First-principles data

At the scalar-relativistic Hartree-Fock level, an isolated pair of neutral Hg and Tl atoms (lowest electronic state found, relative to the separate atoms) (remark: not checked against measurements) shows a potential energy of interaction with the atoms 0.45 Å apart of 8389.5 eV, a potential energy of interaction with the atoms 0.5 Å apart of 5852.5 eV, a potential energy of interaction with the atoms 0.6 Å apart of 3103.3 eV, a potential energy of interaction with the atoms 0.7 Å apart of 1770.0 eV, a potential energy of interaction with the atoms 0.8 Å apart of 1052.4 eV and a potential energy of interaction with the atoms 0.9 Å apart of 648.4 eV.
According to r²SCAN+rVV10, the reaction Zn* + 2 Cl* + 2 THF(g) → Zn vacancy + ZnCl2(THF)2(g) at a top Zn atom (originally bonded to 4 Cl) on δ-ZnCl₂(100) surface (1.82 nm² surface cell) (remark: not checked against measurements) has an energy change of the overall reaction per etched atom of 0.86 eV.
According to ωB97X-D3(BJ), the gas-phase abstraction SnCl2 + SiH3 → SnCl + SiH3Cl has a reaction entropy change ΔS at 298 K and a pressure of 1 bar of -17.6 J/(mol K) and a zero-point vibrational energy contribution to the heat of reaction of 10.4 kJ mol⁻¹.
According to r²SCAN, diffusion of the Sb(Si)-Vac(Si) complex in 4H-silicon carbide (path: the lowest for long-range travel within one plane, charge +1) (remark: a rival form or path lies close; not checked against measurements) has an activation volume for migration (positive when the barrier increases with pressure) of 11.3 Å3.
At the r²SCAN ΔSCF on r²SCAN+rVV10 geometries level, a surface Ru atom (bonded to 6 Al and 4 Ru, and to Cl of the adsorbate; 0.2 Å above the adsorbate-free surface's top heavy atom; one of 4 alike) beside intact adsorbed MoCl5 on bare RuAl(110) (coverage 1.00 per nm²) (remark: its lab check passed, but had no case like this; its calibration, in a metal, may not carry over; at best metastable, as a reacted form is lower) shows a Ru 3d5/2 core-level binding energy (CLBE, Fermi-level reference, aligned to one measured peak) of 278.97 eV.
At the r²SCAN+rVV10 level, the reaction BuSH → SBu* + H* (by S-H scission, on the surface's metal atoms; BuSH = butanethiol) on Cu(100), with half a layer of Cl in fourfold hollows (c(2×2)) (1.01 nm² supercell) (remark: other bonds change too) shows a Bader net atomic charge of the reacting S at the saddle point of -0.26 e and a Bader net atomic charge of the reacting H at the saddle point of -0.04 e.
According to ωB97M-V//ωB97X-D3(BJ), gaseous AlF(OH)2 (name: fluorodihydroxoaluminium) (remark: not checked against measurements) has an IE_v of 12.24 eV, an adiabatic ionisation potential (AIP) of 11.41 eV, an EA_adiab of 0.19 eV and a vertical detachment energy of the anion of 1.19 eV.
At the CCSD(T)//ωB97X-D3(BJ) level, gaseous CHCl (name: chloromethylene) (remark: not checked against measurements) shows a vertical detachment energy of the anion of 1.46 eV.
At the scalar-relativistic r²SCAN level, an isolated pair of neutral Se and In atoms (lowest electronic state found, relative to the separate atoms) (remark: not checked against measurements) shows a potential energy of interaction with the atoms 1.4 Å apart of 30.40 eV, a potential energy of interaction with the atoms 1.5 Å apart of 18.89 eV, a potential energy of interaction with the atoms 1.6 Å apart of 11.11 eV, a potential energy of interaction with the atoms 1.8 Å apart of 2.330 eV, a potential energy of interaction with the atoms 2 Å apart of -1.472 eV and a potential energy of interaction with the atoms 2.2 Å apart of -2.859 eV.
According to harmonic transition-state theory on rev-vdW-DF2, the reaction N2* → 2 N* on Si-terminated hexagonal MoSi2(10-11) (remark: this method missed its lab check on barriers) has a log10 of the reverse rate coefficient in s⁻¹ per surface site at 300 °C, for unit coverages of the reacting species of -0.6 and a log10 of the reactive sticking coefficient at 300 °C of -8.8.
At the r²SCAN+rVV10 level, Ti-substituted Pca2₁ Hf₀.₅Zr₀.₅O₂, 6.25% of cation sites ((001) thin film under +2% biaxial strain, one quasirandom Hf₁₅Zr₁₅Ti₂O₆₄ supercell) shows a Z*(Ti), mean of 5.26 e, a Z*(Hf), mean of 5.28 e, a Z*(Zr), mean of 5.34 e and a Z*(O), mean of -2.65 e.
At the PBE0-D3(BJ) level, gaseous SiMe3(NiPr2) shows a Si-C bond distance, center to ligand of 1.877 angstrom, a Si-N bond distance, center to ligand of 1.735 angstrom, an IAO charge on the central Si of 1.26 e and a q(Si) of the central atom from Bader analysis of 2.93 e.